KHS in R3m, (11-20) surface, 12.3 Å film | DFT-PBEsol (remark: doubtful: this method may have relaxed the cell to another structure than the given one) | EA: 1.7 eV
Fe2PtNi in R-3m, (10-10) surface, 6.8 Å film | DFT-HSE06 | vacuum work function: 4.6 eV
Ge3 Ta2 Ti3 in P6_3/mcm | mBEEF | average DOS within approximately ±0.4 eV of the Fermi level: 0.677 states/eV per atom
Au1 Pd6 Sb2 in C2/m, neutral point defect Vac_Pd (next to 1 Au, 8 Pd and 3 Sb), supercell size: 36 atoms | DFT-PBEsol | average DOS within approximately ±0.4 eV of the Fermi level: 0.479 states/eV per atom